Simulation summary

Calculations on hexagonal molybdenum disulfide (0001)/cubic indium arsenide (110), lattice match 2 with r2SCAN+rVV10 with HSE06 band edges yield a valence offset (film less substrate) of -0.463 eV and a conduction offset (film less substrate) of 0.693 eV.
With r2SCAN, we obtain for Zr4MnCu in P4/mcc a formation energy of -0.05 eV/atom.
With r2SCAN+rVV10, we obtain for cubic platinum(110)/cubic CoGa(111), lattice match 3 a work of separation of 4.52 J/m², a shortest distance across of 2.38 Å and a contact potential of 0.888 eV.
With r2SCAN, we obtain for Zn3Al2Te6 in R3 a calculated band gap of 2.08 eV.
Calculations on P63/mmc Zr(0001) on P63/mmc AgCoO2(0001) with r2SCAN+rVV10 (remark: this method failed a lab check: work of separation) yield a work of separation of 2.85 J/m².
Calculations on cubic neodymium monosulfide (100) on cubic zinc telluride (100) with r2SCAN+rVV10 with HSE06 band edges (remark: this method failed a lab check: a barrier's change between two metals on one substrate; 4f levels left out) yield an electron barrier of 0.787 eV and a hole barrier of 1.25 eV.
Calculations on orthorhombic Ba2ZnSb2(010)/hexagonal cadmium selenide (11-20) with r2SCAN+rVV10 with HSE06 band edges yield a valence offset (film less substrate) of 0.601 eV and a conduction offset (film less substrate) of -0.241 eV.
Calculations on P63/mmc Os(0001) on Fm-3m BaSe(100) with r2SCAN+rVV10 with HSE06 band edges (remark: this method failed a lab check: a barrier's change between two metals on one substrate) yield an electron barrier of 0.278 eV and a hole barrier of 2.39 eV.